Simulation summary

a Ga vacancy near the interface of SiO2 on GaN(1-100), 6.3 Å into the GaN from interface 1, at a site bonded to 4 N, Fermi level at the VBM of GaN, against α-Ga by HISS (remark: one site in one model; the defect moves or rebonds away from this site; a hybrid's energy for a metal is a doubtful reference; not checked against measurements) => formation energy (charge +4) 4.55 eV, formation energy (charge +3) 4.85 eV, formation energy (charge +2) 6.18 eV
beta-Ga₂O₃ (C2/m, monoclinic), Fe-on-Ga substitution, charge -1, spin 2, on the Ga site with 6 O at a mean 2.00 Å, about Cs symmetry, nucleus: Ga with 4 O at 1.81 to 1.87 Å, 3.34 Å from the atom with the most spin, mean of 2 alike by DD-PBE0 on HSE06 geometries => quadrupole coupling eQVzz/h of ⁶⁹Ga 19.2 MHz, net spin on the atom (in its Voronoi cell) 0.005 electrons